Simulation summary

According to r2SCAN+rVV10 on rescaled r2SCAN geometries, a Nᵢ center in W in Im3̄m (P_N₂ = 1 bar, solid solution only, compounds not considered) (remark: the same calculation in r2SCAN missed its lab check on heats of solution) has a log10 of the solubility in N atoms per host atom (100 °C) of -22.8, a log10 of the solubility in N atoms per host atom (400 °C) of -14.4 and a log10 of the solubility in N atoms per host atom (800 °C) of -10.4. At the PBEsol on rescaled RPBE geometries level, a Nᵢ center in Co in Fm3̄m (FM, at 1 bar N₂, compound formation neglected) (remark: the same calculation in RPBE missed its lab check on heats of solution) shows a log10 of the solubility in N atoms per host atom (400 °C) of -2.3 and a log10 of the solubility in N atoms per host atom (800 °C) of -3.1. According to r2SCAN, a Nᵢ center in Mo in Im3̄m (NH₃ and H₂ partial pressures of 1 bar each, compound formation neglected) (remark: this method missed its lab check on heats of solution) has a log10 of the solubility in N atoms per host atom (100 °C) of -15.0, a log10 of the solubility in N atoms per host atom (400 °C) of -7.5 and a log10 of the solubility in N atoms per host atom (800 °C) of -3.8. According to r2SCAN+rVV10 on rescaled r2SCAN geometries, the N–vacancy complex in V in Im3̄m (exposed to NH₃ and H₂ at 1 bar each, equilibrium vacancy population, compound formation suppressed) (remark: not checked against measurements; run without spin, though r2SCAN would give the crystal moments; a site further from the vacancy may bind it more; beyond the dilute limit, so only a formal value) has a log10 of the solubility in N atoms per host atom (100 °C) of 0.6, a log10 of the solubility in N atoms per host atom (400 °C) of 1.2 and a log10 of the solubility in N atoms per host atom (800 °C) of 1.7. At the PBEsol on rescaled r2SCAN geometries level, a Nᵢ center in TaC in Fm3̄m (P_N₂ = 1 bar, solid solution only, compounds not considered) (remark: not checked against measurements) shows a log10 of the solubility in N atoms per host atom (100 °C) of -57.1, a log10 of the solubility in N atoms per host atom (400 °C) of -33.6 and a log10 of the solubility in N atoms per host atom (800 °C) of -22.6. At the RPBE level, the N–vacancy complex in Ni in Fm3̄m (FM, with equilibrium vacancies, at 1 bar N₂, compound formation neglected) (remark: not checked against measurements) shows a log10 of the solubility in N atoms per host atom (100 °C) of -32.0, a log10 of the solubility in N atoms per host atom (400 °C) of -19.4 and a log10 of the solubility in N atoms per host atom (800 °C) of -13.5. According to r2SCAN+rVV10 on rescaled r2SCAN geometries, the N–vacancy complex in Nb in Im3̄m (exposed to NH₃ and H₂ at 1 bar each, equilibrium vacancy population, compound formation suppressed) (remark: not checked against measurements; beyond the dilute limit, so only a formal value) has a log10 of the solubility in N atoms per host atom (400 °C) of 0.1 and a log10 of the solubility in N atoms per host atom (800 °C) of 1.3. According to PBEsol on rescaled r2SCAN geometries, the N–vacancy complex in Al in Fm3̄m (exposed to NH₃ and H₂ at 1 bar each, equilibrium vacancy population, compound formation suppressed) (remark: not checked against measurements; a site further from the vacancy may bind it more; beyond the dilute limit, so only a formal value) has a log10 of the solubility in N atoms per host atom (800 °C) of -1.1. According to r2SCAN, a Nᵢ center in Ru in P6₃/mmc (P_N₂ = 1 bar, solid solution only, compounds not considered) (remark: this method missed its lab check on heats of solution) has a log10 of the solubility in N atoms per host atom (100 °C) of -29.1, a log10 of the solubility in N atoms per host atom (400 °C) of -18.1 and a log10 of the solubility in N atoms per host atom (800 °C) of -13.0.